Calculated properties

Compound, Space group, Case, Theory, Result
ordered Mg0.5Hg0.5Te, P3m1, -, SevenNet-0+D3(BJ) (machine-learned potential), C44 7.91 GPa; highest Γ-point phonon frequency of the simulation cell 240.3 cm^-1; Hill-averaged Poisson ratio 0.398; longitudinal wave velocity of the polycrystalline aggregate 2.970 km/s; transverse elastic wave velocity in the polycrystal 1.223 km/s; ΘD (elastic) 127.1 K
ordered InP0.5As0.5, P-4m2, -, PBEsol+D3(BJ), "C44 38.81 GPa; Hill-averaged Poisson ratio 0.302; theoretical Vickers hardness (Hv, empirical model) 4.407 GPa; longitudinal wave velocity of the polycrystalline aggregate 4.422 km/s; transverse elastic wave velocity in the polycrystal 2.357 km/s; ΘD (elastic) 262.9 K"
Cd4TeSSe2, P3m1, "SL with (m, n) = (1, 1)", Stillinger-Weber (force field), C44 26.92 GPa; Hill-averaged Poisson ratio 0.265; longitudinal wave velocity of the polycrystalline aggregate 3.976 km/s; transverse elastic wave velocity in the polycrystal 2.247 km/s; ΘD (elastic) 244.0 K
LaThAg4, P6/mmm, "SL with (m, n) = (1, 1)", PET-OMat-S (machine-learned potential), C44 21.90 GPa; Hill-averaged Poisson ratio 0.346; longitudinal wave velocity of the polycrystalline aggregate 3.193 km/s; transverse elastic wave velocity in the polycrystal 1.548 km/s; ΘD (elastic) 179.3 K